{"compound": "ZrV3", "space_group": "Fm-3m", "system": "keeping the TiV3 lattice", "method": "PBEsol", "remark": "without LO-TO splitting", "ω_max(Γ) [1/cm]": 275}
{"compound": "Ga4P2AsSb", "space_group": "P3m1", "method": "optB88-vdW", "remark": "without LO-TO splitting", "ω_max(Γ) [1/cm]": 344}
{"compound": "Ag4Cd2InGa", "space_group": "Cmmm", "method": "BEEF-vdW", "remark": "without LO-TO splitting", "ω_max(Γ) [1/cm]": 141}
{"compound": "BeZnSi2As4", "space_group": "I-4", "method": "r²SCAN", "remark": "without LO-TO splitting", "ω_max(Γ) [1/cm]": 509}
{"compound": "Ba2CrVSO5", "space_group": "I4mm", "method": "r²SCAN", "remark": "not the ground state; without LO-TO splitting", "ω_max(Γ) [1/cm]": 624}
{"compound": "InBPSb", "space_group": "Pmm2", "method": "r²SCAN", "remark": "without LO-TO splitting", "ω_max(Γ) [1/cm]": 764}
{"compound": "PdAuSn", "space_group": "F-43m", "method": "SevenNet-0 (machine-learned potential)", "remark": "without LO-TO splitting", "ω_max(Γ) [1/cm]": 140}
{"compound": "Nb5Ag", "space_group": "Cmmm", "system": "-1.5% [100] uniaxial strain", "method": "MACE-MPA-0 (machine-learned potential)", "remark": "without LO-TO splitting", "ω_max(Γ) [1/cm]": 202}
{"compound": "MgHg3SeTe2S", "space_group": "Pm", "system": "on the lattice of MgCd3SeTe2S", "method": "PBEsol", "remark": "without LO-TO splitting", "ω_max(Γ) [1/cm]": 347}
{"compound": "Ni2Cu2Al", "space_group": "I4/mmm", "method": "r²SCAN", "remark": "without LO-TO splitting", "ω_max(Γ) [1/cm]": 338}
{"compound": "PbZn5S4Te2", "space_group": "Cm", "system": "keeping the HgZn5S4Te2 lattice", "method": "r²SCAN", "remark": "without LO-TO splitting", "ω_max(Γ) [1/cm]": 333}
{"compound": "AgNCO", "space_group": "Cmcm", "system": "-0.8% biaxial strain in the (010) plane", "method": "rVV10", "remark": "without LO-TO splitting", "ω_max(Γ) [1/cm]": 2095}
{"compound": "SnPS3", "space_group": "R-3", "system": "-3% [11-20] uniaxial strain", "method": "rVV10", "remark": "without LO-TO splitting", "ω_max(Γ) [1/cm]": 526}
{"compound": "TaVPd2Al2", "space_group": "P-4m2", "method": "vdW-DF-C09", "remark": "without LO-TO splitting", "ω_max(Γ) [1/cm]": 331}
{"compound": "CuGaI4", "space_group": "I-4", "method": "PBEsol", "remark": "without LO-TO splitting", "ω_max(Γ) [1/cm]": 210}
{"compound": "1T-zirconium ditelluride", "system": "+2% [11-20] uniaxial strain", "method": "r²SCAN+D3(BJ)", "remark": "without LO-TO splitting", "ω_max(Γ) [1/cm]": 214}
{"compound": "CsIBr6", "space_group": "R-3m", "method": "SevenNet-l3i5 (machine-learned potential)", "remark": "without LO-TO splitting", "ω_max(Γ) [1/cm]": 145}
{"compound": "WMo2S5Te", "space_group": "P3m1", "system": "biaxially strained by +1% in the (0001) plane, cell otherwise fixed", "method": "rVV10", "remark": "without LO-TO splitting", "ω_max(Γ) [1/cm]": 427}
{"compound": "Cd2SnPbPAs3", "space_group": "P1", "method": "PET-OMAD-S (machine-learned potential)", "remark": "without LO-TO splitting", "ω_max(Γ) [1/cm]": 306}
{"compound": "MgLaCuP2", "space_group": "P3m1", "method": "r²SCAN", "remark": "without LO-TO splitting", "ω_max(Γ) [1/cm]": 375}
{"compound": "Ag2Pd3Zn", "space_group": "P4/mmm", "method": "HSE06", "remark": "without LO-TO splitting", "ω_max(Γ) [1/cm]": 207}
{"compound": "In7PSb6", "space_group": "I-4m2", "method": "SevenNet-0 (machine-learned potential)", "remark": "without LO-TO splitting", "ω_max(Γ) [1/cm]": 253}
{"compound": "Sr2Mg2PdPtSi4", "space_group": "C222", "system": "biaxially strained by +2.25% in the (100) plane, cell otherwise fixed", "method": "PET-OMat-S (machine-learned potential)", "remark": "without LO-TO splitting", "ω_max(Γ) [1/cm]": 345}
{"compound": "In3Ga2AsBi4", "space_group": "Imm2", "method": "PET-MAD-S 1.6 (machine-learned potential)", "remark": "without LO-TO splitting", "ω_max(Γ) [1/cm]": 195}
{"compound": "In4AsP3", "space_group": "Pm-3m", "system": "-2% [110] uniaxial strain", "method": "r²SCAN", "remark": "without LO-TO splitting", "ω_max(Γ) [1/cm]": 254}
{"compound": "TiPtNiZn", "space_group": "I-4m2", "system": "-0.75% [100] uniaxial strain", "method": "r²SCAN", "remark": "without LO-TO splitting", "ω_max(Γ) [1/cm]": 280}
{"compound": "Ag2ZnSiS3Se", "space_group": "Cm", "system": "keeping the Ag2CdSiS3Se lattice", "method": "HSE06", "remark": "without LO-TO splitting", "ω_max(Γ) [1/cm]": 467}
{"compound": "Au4SbPBi2", "space_group": "I-4", "method": "r²SCAN", "remark": "without LO-TO splitting", "ω_max(Γ) [1/cm]": 414}
{"compound": "AgScPbO4", "space_group": "I-4", "method": "WC", "remark": "doubtful: it relaxed to a cell whose proportions differ from the given one's by over 8%; without LO-TO splitting", "ω_max(Γ) [1/cm]": 632}
{"compound": "Li6PO5Cl", "space_group": "F-43m", "method": "SOGGA", "remark": "without LO-TO splitting", "ω_max(Γ) [1/cm]": 1016}
{"compound": "L10 AuCu", "method": "r²SCAN", "remark": "without LO-TO splitting", "ω_max(Γ) [1/cm]": 191}
{"compound": "InGaSeTe", "space_group": "P3m1", "system": "-0.5% equibiaxial strain in (0001)", "method": "MACE-MPA-0+D3(BJ) (machine-learned potential)", "remark": "without LO-TO splitting", "ω_max(Γ) [1/cm]": 245}